Computed values

## La₂Ni₂O₅(0 0 1) surface (space group C2/c), outermost layer half a plane of O, subsurface half a plane of O and 2 Ni, from the bulk band edges
r2SCAN+U results
electron affinity: 2.8 eV